amorphous InGaZnO_x (In/Ga/Zn molar ratio 2/3/1), O atom (neighbours Ga at 1.83 Å (which has 4 O), Ga at 1.91 Å (5 O), Zn at 1.91 Å (4 O); 1.79 Å from the defect) at an O vacancy (charge +2; the missing O was bonded to 1 In, 1 Ga and 1 Zn; nearest metals Zn at 1.7 Å, Ga at 1.9 Å, In at 2.3 Å, Ga at 3.5 Å and Ga at 3.8 Å)
functional: r²SCAN
remark: such values missed their lab check; a learned potential made the glass
¹⁷O NMR quadrupolar coupling parameter C_Q: 5.11 MHz
asymmetry η_Q of the quadrupole coupling tensor: 0.48